Q: What does r2SCANh give for Ag8MnAs7Se16 in P-1?
A: The atomic volume is 23 A^3/atom.

Q: What does the study of adsorption in HSE06 (starting from r2SCAN's structures) give for a NiPd3Si4(012) slab in P21/m?
A: The H adsorption energy (HSE06) is -0.721 eV, the E_ads of CO (HSE06) is -0.69 eV and the HSE06 adsorption energy difference E_ads(H) − E_ads(CO) is -0.03 eV.

Q: What does derived from HSE06, and from the study of self-trapping (r2SCAN+rVV10, with the carrier's self-interaction removed), with any spin-orbit correction give for KCuO in I4/mmm?
A: The computed energy gap, corrected for any spin-orbit coupling, minus the depth of the self-trapped hole (STH) state measured from the VBM is 2.44 eV.

Task: estimate the r2SCAN+rVV10 result for ferroelectric lithium metaniobate in R3c.
Answer: formation enthalpy -2.8 eV atom⁻¹
Experimentally, LiNbO3 (R3c) has a formation enthalpy of -1365.2 kJ/mol (hexagonal, 298 K).